In2VAsO8 (I-4)
functional: TASK
computed energy band gap: 3.06 eV

Co2PtNi (Amm2)
functional: r2SCAN
computed energy band gap: 0.00 eV